Q: What does PBEsol give for α-quartz SiO2?
A: The shear modulus (Hill average) is 39.46 GPa, the Young's modulus (Hill average) is 83.81 GPa, the elastic constant C11 is 75.32 GPa, the elastic constant C12 is 5.51 GPa and the elastic constant C13 is 8.47 GPa.
Measurements on it find a shear modulus of 45 GPa (quartz, isotropic polycrystalline average), a Young's modulus of 76 GPa (quartz, single crystal, whisker, along whisker axis), a C11 of 86 GPa (quartz, single crystal, adiabatic), a C12 of 7 GPa (α quartz, single crystal, constant electric field) and a C13 of 11.9 GPa (α-quartz, 298 K, constant electric field).